DFT results

| crystal | case | method | new Si-Sn bond length in the product [Å] | new H-Ge bond length in the product [Å] |
|---|---|---|---|---|
| otherwise hydrogen-terminated Ge(001) 2x1 surface | reaction SiHCl3(g) → SiCl3* + H* (dissociative adsorption; SiCl3 goes to the Sn atom and H to the Ge atom) at the two atoms of one dimer (bare Ge and bare Sn), 2.56 nm² cell | r2SCAN+rVV10 | 2.57 | 1.54 |